Computed values

bare amorphous InGaZnO4, reaction AlCl3 → AlCl2* + Cl* (dissociative adsorption), 1.16 nm² cell | r²SCAN+rVV10 (remark: one patch of a glass that a learned potential made) | change in the cell's outward dipole (with the products adsorbed, from the surface before the step): -0.32 e Å
Ta_Co defect 0.7 Å beneath the Si-terminated (111) surface of CoSi2 | r²SCAN+rVV10 on rescaled rev-vdW-DF2 geometries (remark: the same calculation in rev-vdW-DF2 missed its lab check on pure metals; the thin clean slab is slightly more stable with its upper planes slid) | Ta-for-Co substitutional energy E_subst (reference states: pure solid Ta, pure ferromagnetic solid Co): 1.53 eV | E_segr from a like site at 3.8 Å depth to this site (negative if exothermic): -0.65 eV
Nb4CoP (P4/mcc, no. 124), r²SCAN geometry | LAK | ballistic conductance per unit area across the (001) plane: 0.324 ×10¹⁵ S/m² | ballistic conductance per unit area across the (100) plane: 0.288 ×10¹⁵ S/m² | ballistic conductance per unit area across the (110) plane: 0.307 ×10¹⁵ S/m² | ballistic conductance per unit area across the (101) plane: 0.318 ×10¹⁵ S/m² | ballistic conductance per unit area across the (111) plane: 0.319 ×10¹⁵ S/m²
Si–O bond cleavage in Si(OH)3-OSi(OH)F2 (a cluster model of SiO2) by HF2⁻ in aqueous solution, 3 additional explicit H₂O, etchant at 1 mol L⁻¹, associative reaction path | ωB97M-V/SMD//B3LYP-D4 (remark: this method missed its lab check) | ΔG‡ at 25 °C (maximum rise in G from the reactants or any prior minimum): 29.5 kJ mol⁻¹ | base-10 logarithm of the per-bond Eyring rate in s⁻¹ at 25 °C and an etchant concentration of 1 mol L⁻¹: 7.6 | Eyring log(k_2/M⁻¹ s⁻¹) per bond at 25 °C and infinite dilution: 7.6
the reaction CH3CHCH* → CH3CCH* + H* on Al/Ir-terminated IrAl(110) | harmonic transition-state theory on RPBE//rev-vdW-DF2 | log10(k_1/s⁻¹), forward step, T = 200 °C: 8.4 | log10(k_1/s⁻¹), forward step, T = 300 °C: 9.2 | log10(k_1/s⁻¹), forward step, T = 400 °C: 9.8 | log10 of the reverse reaction rate per site in s⁻¹ at unit coverages and 300 °C: 3.5
OH-terminated amorphous Ta2O5 (4.7 OH nm⁻²), reaction O-H* + Ru(EtCp)2 → O-Ru(EtCp)* + EtCpH (Ru(EtCp)2 = bis(ethylcyclopentadienyl)ruthenium) at a full inhibitor layer of butanethiol (bound by BuSH + OH* → C4H9S* + H2O; 3.1 per nm²), slab cell with a surface area of 1.27 nm² | rev-vdW-DF2//r²SCAN+rVV10 (remark: not checked against measurements; one patch of a glass that a learned potential made; the slab has a lower form) | reaction energy to the adsorbed products, relative to the separated reactants: 0.75 eV
aqueous-phase reaction of H3PO4 with Ga(OH)2(SbH2)(H2O) to form P(O)(OH)2(OGa(OH)2(H2O)) and SbH3, 1 mol dm⁻³ in pure water, undissociated forms, no explicit solvent | ωB97M-V/SMD//B3LYP-D4 (remark: checked against only a few measurements) | Δ_rG(25 °C): -35.5 kJ mol⁻¹ | electronic energy difference ΔE_el (products minus reactants): -39.2 kJ mol⁻¹
gas-phase ion-pair formation e⁻ + SnMe2Br → SnMeBr⁺ + CH3⁻ + e⁻ | r²SCAN-D4//ωB97X-D3(BJ) (remark: not checked against measurements) | 0 K thermochemical limit for the reaction: 9.72 eV
gas-phase dissociative ionization e⁻ + SiF(NMe2) → SiF⁺ + NMe2 + 2 e⁻ | B2GP-PLYP-D3(BJ)//ωB97X-D3(BJ) (remark: not checked against measurements) | 0 K thermochemical limit for the reaction: 11.51 eV
polar orthorhombic (Pca21) ZrO2 with Ba on 3.12% of the cation sites and Ta on 6.25% of the cation sites, stress-free, one quasi-random Zr29Ta2BaO64 cell | DFT (LDA) (remark: not checked against measurements) | ε_∞ (mean): 5.55
moly disilicide (MoSi2) (I4/mmm, no. 139), self-supporting film (orientation (110), thickness 1.81 nm), thickness: 8 atomic layers, top-side adsorbate: ordered N at 5.6 atoms/nm², temperature: 300 K, transport direction: [1-10] | PBEsol on rescaled r²SCAN geometries (remark: not checked against measurements) | ballistic electrical conductance per unit transverse length: 5.86 G₀/nm | Sharvin conductance per unit area: 0.251 ×10¹⁵ S/m² | specific ballistic conductance (G/A) divided by its bulk value: 2.06 | (σ/τ)/(σ/τ)_bulk at equal constant τ: 1.03 | ballistic conductance relative to the clean film along the same crystal direction: 0.766
one K atom on free-standing pristine monolayer 1T-PtSe2 | HSE06+rVV10 on r²SCAN+rVV10 geometries (remark: not checked against measurements; may not be converged) | ΔE‡ for passage through the sheet, relative to the landing site: 4.90 eV